Calculated properties

[GGA-PBEsol] YLuO3 (P3m1, #156): static k value = 19.0
[HSE06@PBE] HfGeSi2O8 (Imm2, #44), ε_biax = +2% in the (001) plane, all other strains zero: calculated Eg = 4.27 eV